First-principles data

InGaZnO4 (amorphous), O atom (bonded to 2 In, 1 Ga and 1 Zn; to 2 In and 1 Zn without the defect; 2.42 Å from the defect) at an O vacancy (charge +2; the missing O was bonded to 1 In, 1 Ga and 2 Zn; nearest metals Ga at 2.0 Å, Zn at 2.1 Å, Zn at 2.2 Å, In at 2.4 Å and Ga at 3.5 Å) | r2SCAN (remark: not checked against measurements; a learned potential made the glass; without the cell's charged background, about 0.2 eV higher per unit of positive charge; with the core hole its sign may differ) | initial-state O 1s binding-energy shift (relative to its element's mean in the defect-free film) 0.11 eV | initial-state O 1s binding-energy shift (relative to the same atom without the defect) 0.67 eV